Q: What does r2SCAN give for Li3RaBa2Y2BiO9 (C2221)?
A: The bulk modulus is 92 GPa.

Task: estimate the r2SCAN result for a CoGeSb(10-1) slab (P21/c).
Answer: work function 4.7 eV

Q: What does r2SCAN+rVV10 give for Ba3PbO (Imma)?
A: The formation energy is -1.6 eV per atom.

Task: estimate the PBEsol result for Cu2CdGeO4 (I-42m).
Answer: density 6.22 g/cm³, energy above competing phases 163 meV/atom and states at Fermi level 0.39 per eV per atom

Task: estimate the r2SCAN result for a Ta2NbW6Os(111) slab (P4/mmm).
Answer: surface energy 3.4 J/m²

Q: What does r2SCAN give for Y3TaO7 (Cmcm)?
A: The bulk modulus is 173 GPa.

Task: estimate the r2SCAN result for a BaNi2P4(110) slab (I4/mmm) (NSP calculation).
Answer: surface energy 0.7 J/m²

Task: estimate the r2SCAN result for a rhombohedral perovskite BiAlO3(10-14) slab.
Answer: surface energy 1.2 J/m²

Q: What does r2SCAN+rVV10 give for Ni2As2O7 (P-3)?
A: The formation energy is -1.2 eV per atom.

Task: estimate the r2SCAN+rVV10 result for Hg2CdBe3Te6 (Fdd2).
Answer: net magnetic moment 0.0 μB per atom

Task: estimate the r2SCAN result for LiZnBeAlS4 (Pc).
Answer: density-of-states mass of the electrons 0.33 mₑ, density-of-states mass of the holes 1.51 mₑ, electrons' least distance to the next band, among the states near their edge 0.40 eV, electron mass in the lightest direction 0.22 mₑ, electron mass in the heaviest direction 0.46 mₑ and distance from the electrons' edge to the other spin's 0.00 eV

Task: estimate the r2SCAN+rVV10 result for a Ba3Sc4O9(01-15) slab (R-3).
Answer: surface energy 1.4 J/m²

Q: What does r2SCANh give for PbGe15O32 (C2)?
A: The net magnetic moment is 0.0 μB per atom.

Task: estimate the r2SCAN result for Ca7LaW7SbO32 (P-4).
Answer: formation energy -2.8 eV per atom

Task: estimate the HSE06 result for PdAlF6 (P-1).
Answer: calculated least direct gap 2.95 eV

Q: What does r2SCAN+rVV10 give for La2SbS (R-3m)?
A: The net magnetic moment is 0.0 μB per atom.

Task: estimate the r2SCAN result for a neutral Sn vacancy in Ti25Pd27Sn26 (R3) (Sn-rich).
Answer: formation energy 2.5 eV

Q: What does r2SCAN+rVV10 give for CaY2HfSe6 (C2/m)?
A: The shear modulus is 21 GPa and the Young's modulus is 54 GPa.

Q: What does r2SCAN give for Ta5Ni13Pd2 (I4/mmm)?
A: The volume is 12 Å³ per atom.

Q: What does r2SCAN give for Li2Ni5H3 (I4/mmm)?
A: The density is 6.17 g/cm³, the energy above competing phases is 127 meV/atom, the cohesive energy is 3.43 eV/atom and the states at Fermi level is 0.76 per eV per atom.

Q: What does r2SCAN+rVV10 give for KAcTe2 (R-3m)?
A: The density is 5.31 g/cm³, the energy above competing phases is -107 meV/atom and the cohesive energy is 4.20 eV/atom.

Measurements on TiO2 (I41/amd) find a mean surface energy of 0.74 J/m² (anatase, anhydrous surface).
Task: estimate the r2SCAN result for anatase TiO2 (I41/amd).
Answer: mean surface energy of the equilibrium shape 0.71 J/m², share of the equilibrium shape on its main form of face 92 %, flatness of the equilibrium shape 1, elongation of the equilibrium shape 1.5, sphericity of the equilibrium shape 0.85 and formation energy of a 5 nm particle -3.256 eV per atom

In experiments on NdVO3 (Pnma), the density is 6.868 g/cm³ (perovskite, from unit-cell volume).
Task: estimate the r2SCAN result for orthorhombic NdVO3.
Answer: density 6.84 g/cm³

Q: What does BEEF-vdW, on RPBE's structures give for the (010) surface of Nb14O17 (Cmmm) (slab: large)?
A: The adsorption energy of H by BEEF-vdW is 0.21 eV.

Q: What does r2SCAN+rVV10 give for the (11-1) surface of CaYSi2Te6 (P21)?
A: The surface energy is 0.4 J/m².

Q: What does r2SCAN+rVV10 give for CuPo (P63mc)?
A: The density is 8.43 g/cm³, the energy above competing phases is 218 meV/atom, the cohesive energy is 3.08 eV/atom and the states at Fermi level is 0.61 per eV per atom.

Task: estimate the r2SCAN result for Sr2InPaO6 (P21/c).
Answer: shear modulus 60 GPa and Young's modulus 157 GPa

Q: What does r2SCAN give for HfZrNi2 (Pmc21)?
A: The formation energy is -0.5 eV per atom.

Q: What does r2SCAN+rVV10 give for a Tl2LaSb4O12Cl(0001) slab (R-3)?
A: The surface energy is 0.2 J/m².

Task: estimate the r2SCAN+rVV10 result for ScTe (P4/nmm).
Answer: mean surface energy of the equilibrium shape 0.43 J/m², share of the equilibrium shape on its main form of face 51 %, flatness of the equilibrium shape 1.82, elongation of the equilibrium shape 1, sphericity of the equilibrium shape 0.78 and formation energy of a 5 nm particle -1.200 eV per atom

Task: estimate the r2SCAN result for CaLa2O2 (I4/mmm).
Answer: shear modulus 19 GPa and Young's modulus 48 GPa

Experiment gives SiC (alpha, wurtzite, P63mc) a hole mass of 1 m_e (300 K).
Q: What does r2SCAN give for 14H-SiC?
A: The holes' least distance to the next band, among the states near their edge is 0.00 eV, the hole mass in the lightest direction is 1.18 mₑ, the hole mass in the heaviest direction is 2.89 mₑ, the distance from the holes' edge to the other spin's is 0.00 eV and the holes' distance to the next band at their edge is 0.00 eV.